Computed values

trigonal Mg$_{2}$In$_{2}$Se$_{3}$Te$_{2}$ (space group No. 164) / HSE06+D3(BJ) / CBM effective mass 0.28 mₑ
tetragonal LaCo$_{5}$Al$_{2}$ (space group No. 139) / DFT (LDA) (remark: doubtful: it includes the strain energy of another functional's geometry) / E$_{f}$ -0.10 eV per atom